Computed values

When a recoiling O atom in HfO2 (monoclinic baddeleyite structure, axes a < b < c, β = 99°, bonded to 3 Hf, 192-atom cell at 0 K, kicked along [0.56 1 0.7], 55° from pointing at a bonded neighbour, on a line that passes 0.8 Å from the O atom 2.7 Å ahead, one trajectory after a recoil of 35.7 eV) is calculated with DFT-r2SCAN (remark: not checked against measurements), the potential energy over the perfect crystal's (at the trajectory's highest frame) is 24.87 eV.